When Ni6Fe3Ge3O16 (C2) is calculated with r²SCAN, the calculated band gap is 0.61 eV.
When LaSiP₃ (P2₁, no. 4) is calculated with HSE, the calculated band gap is 1.07 eV.
When Cr₄O₁₁ (C2/m, no. 12) is calculated with r2SCAN+U, the calculated band gap is 1.31 eV.
We ran r2SCAN+U on CdNi₂F₇ (P2₁/c, no. 14) and found that its calculated band gap is 0.42 eV.